Simulation summary

According to PBEsol, the point defect Cu(Ga) (3-fold site) in FeGa3 (P4_2/mnm) (on 1 of 24 sublattice sites) (remark: doubtful: the moment doesn't fit the electron count, so bands are partly filled on this k-mesh) has a computed gap between filled and empty levels of 0.000 eV.